Simulation summary

According to DFT (PBEsol), rhombohedral Sr2BiNbO6 in #148 has a stiffness matrix element C13 of 77.03 GPa, a stiffness matrix element C33 of 178.1 GPa, a stiffness matrix element C44 of 26.75 GPa, a Poisson's ratio (Voigt–Reuss–Hill average) of 0.368, an aggregate compressional wave velocity V_P of 5.234 km s⁻¹ and a transverse elastic wave velocity in the polycrystal of 2.391 km s⁻¹.
According to DFT-LDA, rhombohedral BAlPSb in #160 has a stiffness matrix element C13 of 38.48 GPa, a stiffness matrix element C33 of 217.2 GPa, a stiffness matrix element C44 of 50.85 GPa, a Poisson's ratio (Voigt–Reuss–Hill average) of 0.223, a hardness (Vickers, empirical estimate) of 9.580 GPa and an aggregate compressional wave velocity V_P of 6.519 km s⁻¹.
At the HSE06 hybrid DFT level, rhombohedral Lu2Y2GaN5 in #166 shows a stiffness matrix element C13 of 89.21 GPa, a stiffness matrix element C33 of 371.7 GPa, a stiffness matrix element C44 of 93.97 GPa, a Poisson's ratio (Voigt–Reuss–Hill average) of 0.302, an aggregate compressional wave velocity V_P of 5.902 km s⁻¹ and a transverse elastic wave velocity in the polycrystal of 3.141 km s⁻¹.
According to HSE06 hybrid DFT, Zr2VIn3 in R-3m has a stiffness matrix element C13 of 55.34 GPa, a stiffness matrix element C33 of 199.4 GPa, a stiffness matrix element C44 of 77.01 GPa, a largest local magnetic moment (spin contribution) of 2.465 μ_B, a Poisson's ratio (Voigt–Reuss–Hill average) of 0.217 and an aggregate compressional wave velocity V_P of 5.032 km s⁻¹.
According to DFT (PBEsol), tetragonal TiVCo2P2 in #115 has a stiffness matrix element C13 of 147.4 GPa, a stiffness matrix element C33 of 317.5 GPa, a stiffness matrix element C44 of 103.8 GPa, a largest local magnetic moment (spin contribution) of 0.729 μ_B, a Poisson's ratio (Voigt–Reuss–Hill average) of 0.295 and an aggregate compressional wave velocity V_P of 7.434 km s⁻¹.
According to DFT (PBEsol), trigonal MgZn3Se4 in #156 has a stiffness matrix element C13 of 36.78 GPa, a stiffness matrix element C33 of 109.4 GPa, a stiffness matrix element C44 of 18.45 GPa, a Poisson's ratio (Voigt–Reuss–Hill average) of 0.327, an aggregate compressional wave velocity V_P of 4.353 km s⁻¹ and a transverse elastic wave velocity in the polycrystal of 2.208 km s⁻¹.
At the DFT (PBEsol) level, tetragonal NbPt in #129 shows a stiffness matrix element C13 of 183.8 GPa, a stiffness matrix element C33 of 382.8 GPa, a stiffness matrix element C44 of 94.84 GPa, a direction-averaged Drude plasma frequency of 5.614 eV, an ab-plane unscreened plasma frequency of 6.006 eV and an unscreened plasma frequency along c of 4.734 eV.
At the DFT (PBEsol) level, trigonal InGeSbI6 in #149 shows a stiffness matrix element C13 of 12.00 GPa, a stiffness matrix element C33 of 16.40 GPa, a stiffness matrix element C44 of 7.43 GPa, a Poisson's ratio (Voigt–Reuss–Hill average) of 0.346, an aggregate compressional wave velocity V_P of 2.157 km s⁻¹ and a transverse elastic wave velocity in the polycrystal of 1.045 km s⁻¹.
According to DFT (PBEsol), Mg2HgZnS4 in P3m1 has a stiffness matrix element C13 of 44.54 GPa, a stiffness matrix element C33 of 104.0 GPa, a stiffness matrix element C44 of 16.58 GPa, a Poisson's ratio (Voigt–Reuss–Hill average) of 0.358, an aggregate compressional wave velocity V_P of 4.619 km s⁻¹ and a transverse elastic wave velocity in the polycrystal of 2.172 km s⁻¹.
According to DFT (PBEsol), hexagonal ScSeF in #194 has a stiffness matrix element C13 of 57.31 GPa, a stiffness matrix element C33 of 170.2 GPa, a stiffness matrix element C44 of 64.94 GPa, a Poisson's ratio (Voigt–Reuss–Hill average) of 0.288, an aggregate compressional wave velocity V_P of 5.946 km s⁻¹ and a transverse elastic wave velocity in the polycrystal of 3.244 km s⁻¹.
According to DFT (PBEsol), trigonal InSiCN in #156 has a stiffness matrix element C13 of 80.65 GPa, a stiffness matrix element C33 of 424.0 GPa, a stiffness matrix element C44 of 72.84 GPa, a Poisson's ratio (Voigt–Reuss–Hill average) of 0.259, a hardness (Vickers, empirical estimate) of 14.98 GPa and an aggregate compressional wave velocity V_P of 7.376 km s⁻¹.
According to DFT (PBEsol), tetragonal Sc2VAlN in #123 has a stiffness matrix element C13 of 80.45 GPa, a stiffness matrix element C33 of 327.9 GPa, a stiffness matrix element C44 of 94.57 GPa, a largest local magnetic moment (spin contribution) of 0.632 μ_B, a direction-averaged Drude plasma frequency of 2.925 eV and an ab-plane unscreened plasma frequency of 2.751 eV.